SiGe (P63/mmc) by revPBE (remark: doubtful: it includes the strain energy of another functional's geometry) -> E_form 0.4 eV per atom
Sn₄SSeTe₂ (Pm, no. 6) by rSCAN -> theoretical Eg^dir 0.502 eV
Li2CoNiO4 (Imma), started as Imma (form 1) by PBE -> DOS near EF (about ±0.4 eV) 0.266 states/eV per atom, spin polarisation of the electronic states near the Fermi level 75.25 %, maximum local spin moment 0.854 μ_B
Fe5Co4Pd (P4/mmm), -0.5% biaxial strain in the (001) plane by PBEsol -> total magnetic moment per atom 2.1 μB/atom